First-principles data

AsTaO4 (space group Pmn21), on the lattice of SbTaO4
functional: WC
computed direct band gap: 2.346 eV

Mo₂CoNiSi₈ (space group No. 10)
functional: PET-OMat-S (machine-learned potential)
remark: without LO-TO splitting
highest phonon wavenumber at q = 0 (without LO–TO splitting): 438 cm-1

Cu₄NiF₇ (space group No. 216)
functional: PBE+U
ΔHf: -1.59 eV/atom

B1 CsF, +1% equibiaxial strain in (001)
functional: MACE-MPA-0 (machine-learned potential)
elastic strain energy: 0.700 meV/atom
mean biaxial stress (tension positive): 0.388 GPa

GaAlO₃ (space group No. 161), uniaxial strain ∥ [0001]: +1.6%
functional: DFT (PBEsol)
average volume per atom: 9.2 A^3/atom

SrAl₂TiO₆ (space group No. 155)
functional: LAK
mh* (harmonic average over directions): 1.381 mₑ

HfO₂ (space group No. 137)
functional: GW (G0W0 from PBE)
computed direct band gap: 6.424 eV
expt.: HfO2 (phase not stated): smallest direct gap 5.9 eV

Fe6GaAs (space group P-6m2), spins ferromagnetic
functional: SCAN
net spin moment: 1.91 μB per atom

WSTe (space group No. 6), uniaxial strain ∥ [010]: -3%
functional: r²SCAN+D3(BJ)
lattice parameter a: 5.941 angstrom
lattice parameter b: 3.232 angstrom
lattice parameter c: 13.74 angstrom
ρ: 8.649 g cm⁻³
nearest-neighbor distance averaged over all atoms: 2.527 angstrom
shortest W–X distance (X in the first shell): 2.387 angstrom

TiMoAl₆ (space group No. 123), uniaxial strain ∥ [001]: +1%
functional: EAM (force field)
remark: doubtful: it relaxed to a cell whose proportions differ from the given one's by over 8%
elastic strain energy: 0.185 meV/atom
uniaxial stress (tension positive): 0.362 GPa

KCrS₂ (space group No. 166), AFM, alternating (10-11) planes
functional: WC
largest local spin magnetic moment μ_spin: 2.999 Bohr magnetons
expt.: KCrS2 (R-3m): ordered moment 3.04 μB (for Cr, powder neutron diffraction)

SiGe (space group P3m1), -1% uniaxial strain along [1-100]
functional: DFT-LDA
average volume per atom: 20.7 A^3/atom

Co2SSe (space group P21/m)
functional: DFT (PBE)
mean first-shell distance at the Co site: 2.405 angstrom

VTe₂, 2D sheet, biaxially strained in plane by +1%
functional: SevenNet-l3i5 (machine-learned potential)
elastic strain energy: 0.985 meV/atom
mean in-plane stress (σxx + σyy)/2 (negative in compression): 0.391 N/m

Bi2Te2S, sheet, +1.2% uniaxial strain along a shortest lattice vector
functional: DFT (PBE)
remark: without LO-TO splitting
highest phonon wavenumber at q = 0 (without LO–TO splitting): 215 cm-1

BiPSTe2 (space group R3m)
functional: MACE-MPA-0+D3(BJ) (machine-learned potential)
average volume per atom: 28.0 A^3/atom

CsNi₃Sn₃ (space group No. 59)
functional: DFT (PBE)
net spin moment: 0.00 μB per atom

MoReS2Se2, sheet, +1% biaxial strain in its plane
functional: PBE+SOC
electronic DOS in a window of about ±0.2 eV centered on the Fermi energy: 0.558 states/eV per atom

MnAgP (space group No. 189)
functional: r2SCAN meta-GGA
remark: not the ground state
electronic DOS in a window of about ±0.2 eV centered on the Fermi energy: 0.366 states/eV per atom
spin polarisation in the vicinity of the Fermi level: -42.58 %
largest local spin magnetic moment μ_spin: 4.320 Bohr magnetons

Li2BaTa2O7 (space group I4/mmm)
functional: DFT-LDA
computed band gap: 2.13 eV

HfZr2Ti3N6 (space group Cm), +3% biaxial strain in the (001) plane, other dimensions held
functional: r2SCAN meta-GGA
nearest-neighbor distance averaged over all atoms: 2.185 angstrom
shortest N–X distance (X in the first shell): 2.101 angstrom
longest N–neighbour distance in the first coordination sphere: 2.336 angstrom

Ge4Si3C3 (space group R3m)
functional: GFN1-xTB (tight binding)
frequency of the lowest Γ-point optical mode (negative values denote imaginary frequencies): -498.2 cm-1

MgAgAs-type TiPtGe
functional: DFT (PBEsol)
ΔHf: -0.89 eV/atom

ZnSiO₃ (space group No. 72), Ibam starting geometry
functional: HSE06+D4
computed band gap: 5.27 eV